First-principles data

Ti₅FeN₆(010) slab [C2/m], 13.4 Å film
functional: DFT (r2SCAN)
remark: not the ground state
magnetic moment: 0.33 μB/atom

PbMn₂Br₆ [C2/m]
functional: PBEsol+U+SOC
magnetic moment: 1.11 μB/atom